Calculations on NbTa2 (P-3m1) with revPBE yield a density of states within about 0.2 eV of the Fermi level of 1.306 states/eV per atom and a mean Fermi velocity of 4.732 10⁵ m/s.
With DFT-r2SCAN, we obtain for YRu3Si2 (P6/mmm) (on the lattice of YRu3Al2) a density of states within about 0.2 eV of the Fermi level of 0.748 states/eV per atom, a spin polarisation near the Fermi level of -30.36 % and a largest spin moment on one atom of 0.478 μB.
With revPBE+D3(BJ), we obtain for Li3Cd (Fm-3m) a density of states within about 0.2 eV of the Fermi level of 0.418 states/eV per atom, a mean Fermi velocity of 8.088 10⁵ m/s, a shear modulus (Hill average) of 11.00 GPa, a Young's modulus (Hill average) of 29.19 GPa, an elastic constant C11 of 31.93 GPa and an elastic constant C12 of 26.02 GPa.
Calculations on Sn4C3Ge (P3m1) (at 2 GPa) with DFT (LDA) yield a density of states within about 0.2 eV of the Fermi level of 0.235 states/eV per atom.
Calculations on TaVN2 (P-6m2) ((10-10) biaxial strain, ε = +1.2%) with WC (remark: doubtful) yield a density of states within about 0.2 eV of the Fermi level of 0.084 states/eV per atom.
With DFT-r2SCAN, we obtain for Fe2Co3Ni3 (P-4m2) (+2.25% biaxial strain in the (001) plane) a density of states within about 0.2 eV of the Fermi level of 0.613 states/eV per atom, a spin polarisation near the Fermi level of -59.74 % and a largest spin moment on one atom of 2.994 μB.
With SCAN, we obtain for AuCu3-type ScGa3 a density of states within about 0.2 eV of the Fermi level of 0.395 states/eV per atom.
With RPBE, we obtain for TiNbAlC (P-3m1) (+1.5% biaxial strain in the (0001) plane, other dimensions held) a density of states within about 0.2 eV of the Fermi level of 0.323 states/eV per atom.
Calculations on WMo7 (P2/m) with SCAN yield a density of states within about 0.2 eV of the Fermi level of 0.552 states/eV per atom.
With PBE+D3(BJ), we obtain for Ga2S2Se (P-3m1) (at 2 GPa) a density of states within about 0.2 eV of the Fermi level of 0.412 states/eV per atom.
With DFT-r2SCAN, we obtain for WMo2 (Fmmm) (-2% [001] uniaxial strain) a density of states within about 0.2 eV of the Fermi level of 0.485 states/eV per atom and a mean Fermi velocity of 8.177 10⁵ m/s.
Calculations on TiNiCuCd (P4mm) with DFT-PBE yield a density of states within about 0.2 eV of the Fermi level of 0.480 states/eV per atom and a mean Fermi velocity of 4.148 10⁵ m/s.